DFT results

At the vdW-DF2 level, Mo4S6TeSe [Pm] shows a conduction-band effective mass of 0.65 m_0. According to r2SCAN, Ge₄S₂SeTe [R3m] has a conduction-band effective mass of 0.27 m_0. According to PBEsol, SiO₂ [P2₁] has a conduction-band effective mass of 0.55 m_0. When SiO2 (amorphous) is measured, the electron mass is 0.5 m_e (film, tunnelling effective mass, thermally grown thin oxide, Fowler-Nordheim tunnelling). According to r2SCAN, LiLuNiPb [F4̄3m] (under biaxial strain of +1% in the (001) plane) (remark: doubtful) has a conduction-band effective mass of 0.64 m_0. At the r2SCAN level, PbCd₃S₄ [Pm] shows a conduction-band effective mass of 0.31 m_0. According to PBEsol, CaMgAsO4F [C2/c] has a conduction-band effective mass of 0.48 m_0. According to AK13, Ca₂Al₂S₂Se₃ [P3̄m1] has a conduction-band effective mass of 0.34 m_0. At the r2SCAN+D3(BJ) level, WSSe [P3m1] (under biaxial strain of +1.5% in the (0001) plane) shows a conduction-band effective mass of 0.40 m_0. According to PBEsol, MgCd₆ZnS₈ [P4̄2m] (pressure: 1 GPa) has a conduction-band effective mass of 0.15 m_0. At the PBEsol level, MgGeTeO₆ [P312] shows a conduction-band effective mass of 0.35 m_0. According to SCAN+rVV10, Au₂CdGeS₃Se [Cm] has a conduction-band effective mass of 0.31 m_0. According to r2SCAN, SnC [P6₃mc] has a conduction-band effective mass of 0.09 m_0.